First-principles data

According to AM05, Hf4PdGa (space group I422) has a density of states N(E) averaged over approximately EF ± 0.2 eV of 0.979 states/eV per atom.
According to r2SCANh, tetragonal RbTl2NbSe4 (space group I-42m, No. 121) has a computed min. direct gap of 2.866 eV.
According to DFT (PBEsol), tetragonal Hg5S3Te2 (space group I-4m2, No. 119) (on the lattice of Cd5S3Te2) (remark: without LO-TO splitting) has a highest optical phonon frequency at Γ of 257 cm⁻¹.
According to hybrid DFT (HSE06), hexagonal MgAg5 (space group P-62m, No. 189) has a density of states N(E) averaged over approximately EF ± 0.2 eV of 0.252 states/eV per atom.
According to WC, rhombohedral Cd2Mg3S2Te3 (space group R3m, No. 160) has a computed E_gap of 0.55 eV.
At the PET-MAD-S 1.6 (machine-learned potential) level, tetragonal LiCu2BiS4 (space group I-42m, No. 121) (+1.5% biaxial strain in the (001) plane) shows a volume of 21.2 Å^3/atom.
At the DFT (PBEsol) level, K2InTlI6 (space group R3) (remark: without LO-TO splitting) shows a highest optical phonon frequency at Γ of 126 cm⁻¹.
According to hybrid DFT (HSE06), InAlPAs (space group Pmm2) (-1.5% uniaxial strain along [001]) has a lattice parameter a of 4.102 angstrom, a unit cell dimension b of 4.115 angstrom, a c of 11.41 angstrom, a ρ of 4.271 g/cm3, a mean distance to the closest neighbouring atom of 2.479 angstrom and a shortest As nearest-neighbour distance of 2.460 angstrom.
At the HSE03 level, In4LaY (space group F-43m) shows a volume of 26.4 Å^3/atom.
At the hybrid DFT (HSE06) level, orthorhombic Be2HgZnTe4 (space group Pmm2, No. 25) shows a formation energy per atom of -0.43 eV per atom.
At the DFT (PBEsol) level, triclinic AuPbAsO4 (space group P-1, No. 2) shows a lowest q = 0 optical phonon frequency ν_opt (minus sign if imaginary) of 39.22 cm⁻¹, a mean electronic dielectric constant ε∞ of 5.154 and a static refractive index n(0) averaged over directions of 2.270.
At the SevenNet-l3i5 (machine-learned potential) level, tetragonal Ba2CdWO6 (space group I4/m, No. 87) shows a volume of 15.3 Å^3/atom.
According to DFT (r2SCAN), monoclinic NaTlCaS2 (space group C2/m, No. 12) has a directionally averaged hole effective mass (harmonic mean) of 0.815 m_e.
At the DFT (r2SCAN) level, monoclinic Rb2CN2 (space group C2/m, No. 12) shows a formation energy per atom of -0.59 eV per atom.
At the PET-MAD-S 1.6 (machine-learned potential) level, hexagonal FrGaTe2 (space group P63/mmc, No. 194) (remark: without LO-TO splitting) shows a highest optical phonon frequency at Γ of 169 cm⁻¹.
At the DFT (r2SCAN) level, hexagonal LiZr3 (space group P63/mmc, No. 194) shows a volume of 21.3 Å^3/atom.
According to PET-MAD-S 1.6 (machine-learned potential), monoclinic Mg4Te3S (space group Cm, No. 8) has a bulk elastic modulus of 39 GPa.
At the MACE-MPA-0 (machine-learned potential) level, tetragonal LuCo2BGe (space group I4mm, No. 107) shows a G_Hill of 65.83 GPa, a VRH-averaged elastic modulus E of 166.7 GPa, an elastic constant C11 of 213.1 GPa, an elastic constant C12 of 75.75 GPa, an elastic constant C13 of 90.78 GPa and an elastic constant C33 of 142.7 GPa.
According to DFT (r2SCAN), orthorhombic TiWPtAl3 (space group Amm2, No. 38) has a density of states N(E) averaged over approximately EF ± 0.2 eV of 0.332 states/eV per atom.
According to r2SCAN+D3(BJ), rhombohedral CaHgAsCl (space group R-3m, No. 166) has a ρ of 5.916 g/cm3, a mean distance to the closest neighbouring atom of 2.731 angstrom, a lattice parameter a of 4.389 angstrom, a c of 35.44 angstrom and a ⟨d⟩ from the Hg site to its 4 NNs of 2.751 angstrom.
In the lab, unstrained Co (hcp, P63/mmc) shows a saturation moment per atom of 1.7 μB. At the hybrid DFT (HSE06) level, alpha-Co (space group P63/mmc, No. 194) (+4.5% shear strain between [1-100] and [0001]) (remark: doubtful: it relaxed to a cell whose proportions differ from the given one's by over 8%) shows a total magnetic moment per atom of 1.92 Bohr magnetons per atom.
At the hybrid DFT (HSE06) level, rhombohedral Ge5Si3 (space group R3m, No. 160) (remark: without LO-TO splitting) shows a highest optical phonon frequency at Γ of 415 cm⁻¹.
According to hybrid DFT (HSE06), tetragonal MoCu2Al (space group P4mm, No. 99) has a density of states N(E) averaged over approximately EF ± 0.2 eV of 0.329 states/eV per atom and a Fermi-surface average of vF of 5.902 10⁵ m/s.
At the hybrid DFT (HSE06) level, tetragonal La2AuCu (space group P4/mmm, No. 123) shows a lowest q = 0 optical phonon frequency ν_opt (minus sign if imaginary) of 62.47 cm⁻¹.